DFT (r2SCAN) predicts that a neutral Ga-on-Mn antisite (site 1 of 2) in InMn2GaO6 (space group R3) (40-atom cell) has a mean radial displacement of the defect's first coordination shell (positive outward) of 0.056 Å and a maximum host-atom displacement of 0.086 Å.